{"compound": "amorphous InGaZnO4 (a-InGaZnO4)", "system": "O atom (bonded to 1 In and 2 Ga; 3.89 Å from the defect) at interstitial H (charge +1; as a hydroxyl; nearest metals Ga at 2.4 Å, Zn at 2.4 Å, Zn at 2.5 Å, Zn at 2.8 Å and Ga at 2.9 Å)", "method": "r2SCAN", "remark": "such values missed their lab check; a learned potential made the glass", "¹⁷O quadrupole coupling constant (C_Q) [MHz]": -3.99, "EFG asymmetry parameter η": 0.42}